With HSE06, we obtain for SnSi4Ge11 in Pm, No. 6 (+2% biaxial strain in the (010) plane, other dimensions held) a calculated electronic band gap of 0.5 eV. Calculations on GeSi2O6 in C2, No. 5 (+2.4% uniaxial strain along [001]) with GW (G0W0 from PBE) yield a calculated electronic band gap of 7.8 eV. Calculations on InScO3 in R3c, No. 161 (at 10 GPa) with PBEsol yield a calculated electronic band gap of 3.1 eV. With GW (G0W0 from PBE), we obtain for W2Se3Te in P3m1 (+2% biaxial strain in the (0001) plane) (remark: doubtful) a calculated electronic band gap of 0.8 eV. Calculations on TiMoSi4 in P2_1/m, No. 11 with WC yield a calculated electronic band gap of 0.0 eV. With PBEsol, we obtain for AgInSSe in Cc, No. 9 (on the lattice of AgGaSSe) a calculated electronic band gap of 0.6 eV. With HSE06@PBE, we obtain for Be3ZnO4 in Amm2, No. 38 (+1.5% uniaxial strain along [010]) a calculated electronic band gap of 5.4 eV. With PBE+D3(BJ), we obtain for ZnCdSeTe in Pmm2, No. 25 (+1% uniaxial strain along [010]) a calculated electronic band gap of 0.6 eV.